DFT results

the reaction CH3NCH* → CH3NC* + H* on Ru(0001) was studied in harmonic transition-state theory on optB88-vdW//rev-vdW-DF2 (remark: the same calculation in rev-vdW-DF2 missed its lab check on barriers), where its log10(k_1/s⁻¹), forward step, T = 200 °C equals 6.5, its log10(k_1/s⁻¹), forward step, T = 300 °C equals 7.8, its log10(k_1/s⁻¹), forward step, T = 400 °C equals 8.7 and its log10(k_rev/s⁻¹) at 300 °C, per site at unit coverages equals 6.9.
Within harmonic transition-state theory on rev-vdW-DF2, the reaction Ti(CH3CH(CH3)O)N* → Ti(CH3CH(CH3)O)* + N* on N/Ti-terminated TiN(100) (remark: this method missed its lab check on barriers) is found to have a log10(k_1/s⁻¹), forward step, T = 200 °C of -20.9, a log10(k_1/s⁻¹), forward step, T = 300 °C of -14.8, a log10(k_1/s⁻¹), forward step, T = 400 °C of -10.5 and a log10(k_rev/s⁻¹) at 300 °C, per site at unit coverages of 10.5.
Within harmonic transition-state theory on optB88-vdW//rev-vdW-DF2, the bond scission of adsorbed CH2NH2 that gives CH2* and NH2* on the Si-terminated (10-12) surface of NbSi2 (remark: the same calculation in rev-vdW-DF2 missed its lab check on barriers) is found to have a log10(k_1/s⁻¹), forward step, T = 200 °C of 0.8, a log10(k_1/s⁻¹), forward step, T = 300 °C of 3.1, a log10(k_1/s⁻¹), forward step, T = 400 °C of 4.7 and a log10(k_rev/s⁻¹) at 300 °C, per site at unit coverages of -6.0.
TiBr* → Ti* + Br* on Al-terminated Al3Ti(110) was studied in harmonic transition-state theory on RPBE//rev-vdW-DF2 (remark: the program warned about an electronic state; the saddle has no imaginary mode on a rigid slab), where its log10(k_1/s⁻¹), forward step, T = 200 °C equals -1.4, its log10(k_1/s⁻¹), forward step, T = 300 °C equals 1.1 and its log10(k_1/s⁻¹), forward step, T = 400 °C equals 2.8.
CN* -> C* + N* on Si-terminated TaSi2(10-12) was studied in harmonic transition-state theory on r2SCAN+rVV10//rev-vdW-DF2 (remark: the same calculation in rev-vdW-DF2 missed its lab check on barriers; the surface itself rearranges), where its log10(k_1/s⁻¹), forward step, T = 200 °C equals 2.3, its log10(k_1/s⁻¹), forward step, T = 300 °C equals 4.1, its log10(k_1/s⁻¹), forward step, T = 400 °C equals 5.4 and its log10(k_rev/s⁻¹) at 300 °C, per site at unit coverages equals -0.4.
the reaction MoO2(acac)2* + O* → MoO2(CH3C(O)CC(CH3)O)(acac)* + OH* on Mo(110) (acac: acetylacetonate) was studied in harmonic transition-state theory on RPBE//rev-vdW-DF2, where its log10 k_fwd (s⁻¹ per site, unit coverages) at 200 °C equals 0.3, its log10 k_fwd (s⁻¹ per site, unit coverages) at 300 °C equals 2.4 and its log10 k_fwd (s⁻¹ per site, unit coverages) at 400 °C equals 4.0.
the reaction SiCl3I* → SiCl3* + I* on Si-terminated Mo3Si(110) was studied in harmonic transition-state theory on RPBE//rev-vdW-DF2 (remark: an adsorbed state has a lower form, perhaps behind a barrier; DFT didn't follow the whole path; the reactant is unbound in this method, so this means little), where its log10(k_1/s⁻¹), forward step, T = 200 °C equals 9.3, its log10(k_1/s⁻¹), forward step, T = 300 °C equals 9.8 and its log10(k_1/s⁻¹), forward step, T = 400 °C equals 10.2.
the reaction RhCl(CO)2* → RhCl(CO)* + CO* on Si-terminated MnP-type RhSi(011) (axes b < a < c) was studied in harmonic transition-state theory on rev-vdW-DF2 (remark: this method missed its lab check on barriers; it probably has a faster way to split; DFT didn't follow the whole path), where its log10(k_1/s⁻¹), forward step, T = 200 °C equals 8.0, its log10(k_1/s⁻¹), forward step, T = 300 °C equals 8.9, its log10(k_1/s⁻¹), forward step, T = 400 °C equals 9.6, its log10(k_rev/s⁻¹) at 300 °C, per site at unit coverages equals 9.5 and its common logarithm of the reaction probability per molecule striking the surface from the gas at 300 °C equals 0.0.
Within harmonic transition-state theory on rev-vdW-DF2, the reaction Ta(NH)Cl3* → TaNCl3* + H* on N-terminated ε-TaN(10-11) (remark: this method missed its lab check on barriers) is found to have a log10(k_1/s⁻¹), forward step, T = 200 °C of 7.6, a log10(k_1/s⁻¹), forward step, T = 300 °C of 8.6, a log10(k_1/s⁻¹), forward step, T = 400 °C of 9.4 and a log10(k_rev/s⁻¹) at 300 °C, per site at unit coverages of -1.2.
the surface reaction CHCHCHCHC(CH)O_ads → CHCHCHCHC(C)O_ads + H_ads on single-crystal Ir(211) was studied in harmonic transition-state theory on RPBE//rev-vdW-DF2, where its log10(k_1/s⁻¹), forward step, T = 200 °C equals 3.8, its log10(k_1/s⁻¹), forward step, T = 300 °C equals 5.5, its log10(k_1/s⁻¹), forward step, T = 400 °C equals 6.7 and its log10(k_rev/s⁻¹) at 300 °C, per site at unit coverages equals 0.5.
*C2H5 → *CH3CH + *H on Mo5Si3(110) (Si-terminated) was studied in harmonic transition-state theory on RPBE//rev-vdW-DF2 (remark: the barrier may be too low, as DFT didn't follow the whole path), where its log10(k_1/s⁻¹), forward step, T = 200 °C equals 3.4, its log10(k_1/s⁻¹), forward step, T = 300 °C equals 5.0, its log10(k_1/s⁻¹), forward step, T = 400 °C equals 6.1 and its log10(k_rev/s⁻¹) at 300 °C, per site at unit coverages equals 4.5.
the elementary step Mo(NH3)Cl4* → MoCl4* + NH3* on the Mo/N termination of β-Mo2N(001) was studied in harmonic transition-state theory on rev-vdW-DF2 (remark: this method missed its lab check on barriers; only an estimate, as no saddle converged), where its log10(k_1/s⁻¹), forward step, T = 200 °C equals 2.9, its log10(k_1/s⁻¹), forward step, T = 300 °C equals 5.0 and its log10(k_1/s⁻¹), forward step, T = 400 °C equals 6.5.